{"compound": "orthorhombic As4Mg3Rb2Si", "space_group": "C222", "method": "DFT (r2SCAN)", "hole mass (harmonic mean over directions) [m_e]": 1.003}
{"compound": "rhombohedral Au3SSe3V", "space_group": "R3m", "method": "r2SCAN+rVV10", "hole mass (harmonic mean over directions) [m_e]": 0.449}
{"compound": "triclinic BrI5KNa2Y", "space_group": "P1", "method": "DFT (PBEsol)", "remark": "doubtful", "hole mass (harmonic mean over directions) [m_e]": 1.465}
{"compound": "orthorhombic Mg2STe3Zn2", "space_group": "Pmm2", "method": "DFT (r2SCAN)", "hole mass (harmonic mean over directions) [m_e]": 0.505}
{"compound": "monoclinic AlHfMgN4Sc", "space_group": "P2/m", "method": "hybrid DFT (HSE06)", "hole mass (harmonic mean over directions) [m_e]": 0.591, "energy of mixing from MgSc2HfN4 and MgAl2HfN4 in the P2/m structure [meV/atom]": 72.00}
{"compound": "tetragonal B4GaP4Sb", "space_group": "I-4", "method": "DFT (LDA)", "hole mass (harmonic mean over directions) [m_e]": 0.365}
{"compound": "Au3Al2RhS6", "space_group": "C2/m", "method": "DFT (PBEsol)", "hole mass (harmonic mean over directions) [m_e]": 0.600, "shear modulus (Hill average) [GPa]": 33.75, "Young's modulus (Hill average) [GPa]": 90.52, "highest zone-centre vibration of the computed cell [cm⁻¹]": 447.3, "energy of mixing from AuRhS2 and AuAlS2 in the R-3m structure [meV/atom]": -34.08, "Poisson's ratio (Hill average)": 0.341}
{"compound": "triclinic CsSe3Si", "space_group": "P-1", "method": "DFT (r2SCAN)", "remark": "doubtful", "hole mass (harmonic mean over directions) [m_e]": 2.430}
{"compound": "rhombohedral AsCO3", "space_group": "R-3m", "method": "r2SCAN+D3(BJ)", "hole mass (harmonic mean over directions) [m_e]": 0.698}
{"compound": "Ag2ZnSiTe4", "space_group": "I-42m", "method": "r2SCAN+D4+SOC", "hole mass (harmonic mean over directions) [m_e]": 0.120}
{"compound": "rhombohedral Ga2N7Sc2Y3", "space_group": "R-3m", "method": "EV93", "hole mass (harmonic mean over directions) [m_e]": 0.618}
{"compound": "monoclinic CsKO4Sb2", "space_group": "C2", "method": "DFT (PBEsol)", "remark": "doubtful: it relaxed to a cell whose proportions differ from the given one's by over 8%", "hole mass (harmonic mean over directions) [m_e]": 2.561, "shear modulus (Hill average) [GPa]": 10.38, "Young's modulus (Hill average) [GPa]": 26.48, "highest zone-centre vibration of the computed cell [cm⁻¹]": 597.2, "energy of mixing from CsSbO2 and KSbO2 in the C2/c structure [meV/atom]": 17.35, "Poisson's ratio (Hill average)": 0.276}
{"compound": "orthorhombic Ag2CsF3", "space_group": "Immm", "method": "DFT (PBEsol)", "remark": "doubtful", "hole mass (harmonic mean over directions) [m_e]": 1.920}
{"compound": "In4SeS5", "space_group": "Cm", "method": "r2SCAN+D3(BJ)", "hole mass (harmonic mean over directions) [m_e]": 0.822, "highest zone-centre vibration of the computed cell [cm⁻¹]": 319.5, "energy of mixing from In2S3 and In2Se3 in the Cm structure [meV/atom]": 3.755}
{"compound": "tetragonal Ga6InP7", "space_group": "I-4m2", "method": "DFT (PBEsol)", "hole mass (harmonic mean over directions) [m_e]": 0.214, "shear modulus (Hill average) [GPa]": 48.83, "Young's modulus (Hill average) [GPa]": 122.2, "elastic constant C11 [GPa]": 155.7, "elastic constant C12 [GPa]": 30.03}
{"compound": "AuAlSiSe4", "space_group": "I-4", "method": "DFT (PBEsol)", "hole mass (harmonic mean over directions) [m_e]": 1.099, "shear modulus (Hill average) [GPa]": 22.90, "Young's modulus (Hill average) [GPa]": 58.26, "elastic constant C11 [GPa]": 60.87, "elastic constant C12 [GPa]": 30.86}